DFT results

Within PBEsol, wurtsalt ZnZrN2(11-20) (thickness t = 8.2 Å) is found to have an ionization energy of 4.43 eV.

Within HSE06, a neutral Sc-on-Ge antisite in ScFeGe [P4/nmm] (24-atom cell) is found to have a D(E) averaged from about 0.4 eV below to about 0.4 eV above E_F of 0.409 states/eV per atom, a spin polarization near the Fermi level of -17.41 %, a total magnetic moment per cell of 20.31 Bohr magnetons and a highest spin magnetic moment among all atomic sites of 3.063 Bohr magnetons.

Mn incorporated on the vanadium sublattice (site 3 of 3) in Ti4V3C3N4 [R3m, rhombohedral] (16.7% Mn substitution) was studied in PBEsol, where its D(E) averaged from about 0.4 eV below to about 0.4 eV above E_F equals 0.479 states/eV per atom, its spin polarization near the Fermi level equals -4.12 %, its total magnetic moment per cell equals 2.209 Bohr magnetons and its highest spin magnetic moment among all atomic sites equals 1.946 Bohr magnetons.

Within HISS, a 2D slab of As2S2Se [P21/c, monoclinic] (number of layers: 1) is found to have a conduction-band effective mass of 0.69 m₀.